We ran Meep, on r2SCAN on orthorhombic IrRu2CaB2 in Cmmm, no. 65 and found that its wire-grid polarizer extinction ratio at 365 nm is 28.8 dB and its wire grid polarizer transmission (365 nm) is 65 %.
When monoclinic Fe2Bi5O12 in C2/m, no. 12 is calculated with Meep, on r2SCAN, the wire-grid polarizer extinction ratio at 365 nm is 9.0 dB and the wire grid polarizer transmission (365 nm) is 77 %.
When cubic protactinium nitride (PaN) in Fm-3m, no. 225 is calculated with Meep, on r2SCAN, the wire-grid polarizer extinction ratio at 365 nm is 10.4 dB and the wire grid polarizer transmission (365 nm) is 77 %.
We ran Meep, on r2SCAN on rhombohedral Y2AsS in R-3m, no. 166 and found that its wire-grid polarizer extinction ratio at 365 nm is 16.5 dB and its wire grid polarizer transmission (365 nm) is 71 %.
We ran Meep, on r2SCAN on rhombohedral Ni4KP2 in R-3m, no. 166 and found that its wire-grid polarizer extinction ratio at 365 nm is 16.4 dB and its wire grid polarizer transmission (365 nm) is 63 %.
We ran Meep, on r2SCAN on Cu2HfGa in Fm-3m and found that its wire-grid polarizer extinction ratio at 365 nm is 30.0 dB and its wire grid polarizer transmission (365 nm) is 65 %.
We ran Meep, on r2SCAN on trigonal GaCo3Fe2 in P-3m1, no. 164 and found that its wire-grid polarizer extinction ratio at 365 nm is 31.3 dB and its wire grid polarizer transmission (365 nm) is 68 %.
We ran Meep, on r2SCAN on orthorhombic ZnSc2N in Cmcm, no. 63 and found that its wire-grid polarizer extinction ratio at 365 nm is 17.8 dB and its wire grid polarizer transmission (365 nm) is 64 %.
We ran Meep, on r2SCAN on orthorhombic Zn2Sc5Sb in Cmcm, no. 63 (gap: HSE06, wavelength: 365, period: 100, width: 30, height: 150) and found that its wire-grid polarizer extinction ratio at 365 nm is 20.7 dB and its wire grid polarizer transmission (365 nm) is 65 %.
We ran Meep, on r2SCAN+rVV10 on monoclinic Sc3AsTe2 in C2/m, no. 12 and found that its wire-grid polarizer extinction ratio at 365 nm is 23.9 dB and its wire grid polarizer transmission (365 nm) is 68 %.
We ran Meep, on r2SCAN with the gap of HSE06 on rhombohedral ZnCr3S6O24 in R3, no. 146 (gap: HSE06, wavelength: 365, period: 100, width: 30, height: 150) and found that its wire-grid polarizer extinction ratio at 365 nm is 0.3 dB and its wire grid polarizer transmission (365 nm) is 94 %.
We ran Meep, on r2SCAN on orthorhombic Hf2ScSb in Cmcm, no. 63 and found that its wire-grid polarizer extinction ratio at 365 nm is 30.9 dB and its wire grid polarizer transmission (365 nm) is 65 %.